{"formula": "Ca0.2Sr0.8Ni4O8", "sg": "R-3m", "case": "random alloy", "xc": "r2SCAN+U", "E_mix [meV per atom]": 2.3, "interaction parameter Ω [eV per shared site]": 0.188, "net spin moment m_s [μB per atom]": 0.00, "density [g/cm3]": 4.46, "excess volume relative to Vegard's law [%]": 0.1}
{"formula": "Sc2Te2.25S0.75", "sg": "Fddd", "case": "random-alloy phase", "xc": "r2SCAN+rVV10", "E_mix [meV per atom]": 36.7, "interaction parameter Ω [eV per shared site]": 0.327, "density [g/cm3]": 4.85, "excess volume relative to Vegard's law [%]": 0.4}
{"formula": "CuIn0.25B0.75Se2", "sg": "I-42d", "case": "random alloy", "xc": "r2SCAN meta-GGA", "E_mix [meV per atom]": 48.3, "interaction parameter Ω [eV per shared site]": 1.031, "density [g/cm3]": 5.74, "excess volume relative to Vegard's law [%]": 0.2}
{"formula": "MoTe1.933O0.067", "sg": "P6_3/mmc", "case": "random-alloy phase", "xc": "r2SCAN+rVV10", "E_mix [meV per atom]": 21.6, "interaction parameter Ω [eV per shared site]": 1.006, "density [g/cm3]": 7.49, "excess volume relative to Vegard's law [%]": 1.3}
{"formula": "Pd0.492Cu0.508", "sg": "Fm-3m", "case": "random-alloy phase", "xc": "r2SCAN meta-GGA", "E_mix [meV per atom]": -79.6, "interaction parameter Ω [eV per shared site]": -0.318, "net spin moment m_s [μB per atom]": 0.00, "density [g/cm3]": 10.57, "excess volume relative to Vegard's law [%]": 1.5}
{"formula": "CuIn0.875Ga0.125Se2", "sg": "I-42d", "case": "random alloy", "xc": "r2SCAN meta-GGA", "E_mix [meV per atom]": 2.5, "interaction parameter Ω [eV per shared site]": 0.091, "density [g/cm3]": 5.67, "excess volume relative to Vegard's law [%]": 0.0}
{"formula": "Ti0.25Sc0.75Au4", "sg": "I4/m", "case": "random-alloy phase", "xc": "r2SCAN meta-GGA", "E_mix [meV per atom]": -3.9, "interaction parameter Ω [eV per shared site]": -0.103, "net spin moment m_s [μB per atom]": 0.00, "density [g/cm3]": 15.82, "excess volume relative to Vegard's law [%]": -0.2}
{"formula": "La0.75Y0.25AgSb2", "sg": "P4/nmm", "case": "random alloy", "xc": "r2SCAN+rVV10", "E_mix [meV per atom]": 3.8, "interaction parameter Ω [eV per shared site]": 0.081, "density [g/cm3]": 7.67, "excess volume relative to Vegard's law [%]": 0.1}
{"formula": "Gd0.5Y0.5VO3", "sg": "Pnma", "case": "random alloy", "xc": "r2SCAN+U", "E_mix [meV per atom]": 0.8, "interaction parameter Ω [eV per shared site]": 0.015, "net spin moment m_s [μB per atom]": 0.30, "density [g/cm3]": 6.46, "excess volume relative to Vegard's law [%]": 0.0}
{"formula": "ZnSnSb1.792As0.208", "sg": "I-42d", "case": "random-alloy phase", "xc": "r2SCAN+rVV10", "E_mix [meV per atom]": 6.3, "interaction parameter Ω [eV per shared site]": 0.134, "density [g/cm3]": 5.71, "excess volume relative to Vegard's law [%]": 0.0}
{"formula": "Ti2In0.25Ga0.75N", "sg": "P6_3/mmc", "case": "random-alloy phase", "xc": "r2SCAN meta-GGA", "E_mix [meV per atom]": 8.1, "interaction parameter Ω [eV per shared site]": 0.172, "density [g/cm3]": 5.98, "excess volume relative to Vegard's law [%]": 0.0}
{"formula": "IrAl0.75Mg2.25", "sg": "P6_3/mmc", "case": "random-alloy phase", "xc": "r2SCAN meta-GGA", "E_mix [meV per atom]": -23.0, "interaction parameter Ω [eV per shared site]": -0.164, "density [g/cm3]": 6.33, "excess volume relative to Vegard's law [%]": -0.3}
{"formula": "Sc0.75Mg0.25Pd3", "sg": "Pm-3m", "case": "random alloy", "xc": "r2SCAN meta-GGA", "E_mix [meV per atom]": 0.1, "interaction parameter Ω [eV per shared site]": 0.003, "density [g/cm3]": 9.57, "excess volume relative to Vegard's law [%]": 0.1}
{"formula": "Ca3Ge0.762Pb0.238O", "sg": "Pm-3m", "case": "random-alloy phase", "xc": "r2SCAN meta-GGA", "E_mix [meV per atom]": 2.8, "interaction parameter Ω [eV per shared site]": 0.077, "density [g/cm3]": 3.77, "excess volume relative to Vegard's law [%]": 0.0}
{"formula": "Zr2.25Nb0.75Zn3N", "sg": "Fd-3m", "case": "random alloy", "xc": "r2SCAN meta-GGA", "E_mix [meV per atom]": 6.1, "interaction parameter Ω [eV per shared site]": 0.076, "net spin moment m_s [μB per atom]": 0.00, "density [g/cm3]": 7.50, "excess volume relative to Vegard's law [%]": 0.3}
{"formula": "Lu1.8Sc0.2Si2O7", "sg": "C2/m", "case": "random-alloy phase", "xc": "r2SCAN meta-GGA", "E_mix [meV per atom]": 1.3, "interaction parameter Ω [eV per shared site]": 0.082, "density [g/cm3]": 5.98, "excess volume relative to Vegard's law [%]": -0.1}
{"formula": "MoS0.743Se1.257", "sg": "R3m", "case": "random-alloy phase", "xc": "r2SCAN+rVV10", "E_mix [meV per atom]": 1.5, "interaction parameter Ω [eV per shared site]": 0.009, "density [g/cm3]": 6.14, "excess volume relative to Vegard's law [%]": 0.5}
{"formula": "Co21GaCrB6", "sg": "Fm-3m", "case": "random-alloy phase", "xc": "r2SCAN meta-GGA", "E_mix [meV per atom]": -2.1, "interaction parameter Ω [eV per shared site]": -0.120, "net spin moment m_s [μB per atom]": 0.86, "density [g/cm3]": 8.43, "excess volume relative to Vegard's law [%]": -0.1}
{"formula": "In0.892Al0.108P", "sg": "F-43m", "case": "random-alloy phase", "xc": "r2SCAN+rVV10", "E_mix [meV per atom]": 4.0, "interaction parameter Ω [eV per shared site]": 0.083, "density [g/cm3]": 4.55, "excess volume relative to Vegard's law [%]": -0.2}
{"formula": "Fe0.5Zn0.5Ta2O6", "sg": "P4_2/mnm", "case": "random-alloy phase", "xc": "r2SCAN+U", "E_mix [meV per atom]": 0.0, "interaction parameter Ω [eV per shared site]": 0.001, "net spin moment m_s [μB per atom]": 0.00, "density [g/cm3]": 8.28, "excess volume relative to Vegard's law [%]": 0.0}
{"formula": "Zr0.5Hf0.5CuSi2", "sg": "P4/nmm", "case": "random-alloy phase", "xc": "r2SCAN meta-GGA", "E_mix [meV per atom]": 0.3, "interaction parameter Ω [eV per shared site]": 0.006, "density [g/cm3]": 6.93, "excess volume relative to Vegard's law [%]": -0.1}
{"formula": "Sr2V0.5Cr0.5O4", "sg": "I4/mmm", "case": "random alloy", "xc": "r2SCAN+U", "E_mix [meV per atom]": -39.8, "interaction parameter Ω [eV per shared site]": -1.115, "net spin moment m_s [μB per atom]": 0.00, "density [g/cm3]": 5.25, "excess volume relative to Vegard's law [%]": -0.4}
{"formula": "Cu2Zn0.125Mg0.875SiS4", "sg": "Pmn21", "case": "random alloy", "xc": "r2SCAN meta-GGA", "E_mix [meV per atom]": 0.5, "interaction parameter Ω [eV per shared site]": 0.040, "density [g/cm3]": 3.50, "excess volume relative to Vegard's law [%]": 0.0}
{"formula": "Y0.625Ca0.375TiO3", "sg": "Pnma", "case": "random-alloy phase", "xc": "r2SCAN+U", "E_mix [meV per atom]": -1.2, "interaction parameter Ω [eV per shared site]": -0.025, "net spin moment m_s [μB per atom]": 0.12, "density [g/cm3]": 4.82, "excess volume relative to Vegard's law [%]": 0.2}
{"formula": "SrSi0.375Ge0.625O3", "sg": "C2/c", "case": "random-alloy phase", "xc": "r2SCAN meta-GGA", "E_mix [meV per atom]": 3.2, "interaction parameter Ω [eV per shared site]": 0.068, "density [g/cm3]": 4.08, "excess volume relative to Vegard's law [%]": 0.1}
{"formula": "Sc0.75Zr0.25Al3", "sg": "Pm-3m", "case": "random-alloy phase", "xc": "r2SCAN meta-GGA", "E_mix [meV per atom]": -4.0, "interaction parameter Ω [eV per shared site]": -0.085, "density [g/cm3]": 3.35, "excess volume relative to Vegard's law [%]": -0.1}
{"formula": "Sc0.25Mg0.75B2", "sg": "P6/mmm", "case": "random-alloy phase", "xc": "r2SCAN meta-GGA", "E_mix [meV per atom]": -0.6, "interaction parameter Ω [eV per shared site]": -0.010, "density [g/cm3]": 2.92, "excess volume relative to Vegard's law [%]": 0.1}
{"formula": "LaIn0.375Sc0.625O3", "sg": "Pnma", "case": "random alloy", "xc": "r2SCAN meta-GGA", "E_mix [meV per atom]": 1.1, "interaction parameter Ω [eV per shared site]": 0.024, "density [g/cm3]": 6.30, "excess volume relative to Vegard's law [%]": 0.0}
{"formula": "Pb0.933Zn0.067Se", "sg": "Fm-3m", "case": "random-alloy phase", "xc": "r2SCAN+rVV10", "E_mix [meV per atom]": 10.2, "interaction parameter Ω [eV per shared site]": 0.326, "density [g/cm3]": 8.02, "excess volume relative to Vegard's law [%]": 1.8}
{"formula": "Ga1.25Y0.75O3", "sg": "C2/m", "case": "random alloy", "xc": "r2SCAN meta-GGA", "remark": "The cell didn't keep the structure that is given, since its atoms moved up to 1.2 Å from their sites, so its values are those of a distorted form", "E_mix [meV per atom]": 82.2, "interaction parameter Ω [eV per shared site]": 0.877, "density [g/cm3]": 5.47, "excess volume relative to Vegard's law [%]": 5.4}
{"formula": "In2O2.938Se0.062", "sg": "Ia-3", "case": "random alloy", "xc": "r2SCAN meta-GGA", "E_mix [meV per atom]": 27.9, "interaction parameter Ω [eV per shared site]": 2.278, "density [g/cm3]": 7.02, "excess volume relative to Vegard's law [%]": 0.0}
{"formula": "Sc0.733Ti0.267N", "sg": "Fm-3m", "case": "random alloy", "xc": "r2SCAN meta-GGA", "remark": "Its Ti was calculated without spin, though such an ion may have a moment. In our three tests the state with spin was the lower, so these values may be a wrong state's", "E_mix [meV per atom]": 3.6, "interaction parameter Ω [eV per shared site]": 0.037, "density [g/cm3]": 4.60, "excess volume relative to Vegard's law [%]": -0.7}